First-principles data

- orthorhombic LiIr3 [#44]: DFT-r2SCAN (remark: not checked against measurements) electron-phonon coupling strength λ 0.457, a-axis transport EPC constant 0.507, λtr (∥ b) 0.473, transport electron-phonon coupling constant λtr along c 0.494, Allen-Dynes logarithmic average phonon frequency 15.8 meV
- tetragonal tungsten monoboride: r2SCAN + spin-orbit coupling (remark: not checked against measurements) electron-phonon coupling strength λ 0.471, a-axis transport EPC constant 0.546, transport electron-phonon coupling constant λtr along c 0.458, Allen-Dynes logarithmic average phonon frequency 24.6 meV